3R-MoTe2, 2D sheet, 2 layers / rev-vdW-DF2 (remark: doubtful) / IP: 5.07 eV [experiment: MoTe2 (P63/mmc): ionisation energy = 4.9 eV ((0001) face, photoemission)]
NbCrP (Pnma, No. 62), Zr_Nb center, 12.5% Zr / DFT (PBE) / mean dopant–neighbour distance over the 13 closest atoms: 2.863 angstrom
BiSeCl(010) slab (Pnma, No. 62), 8.3 Å film / DFT (PBE) / mean NN distance: 2.663 angstrom / separation of the film's two opposite outermost atomic planes: 6.498 angstrom / minimum atomic pair distance r_min: 2.611 angstrom
In4SnS8 (R3m, No. 160), P_S center (next to 2 In and 1 Sn), 1 in 16 / DFT-LDA (remark: doubtful: it includes the strain energy of another functional's geometry) / energy of substitution: 2.37 eV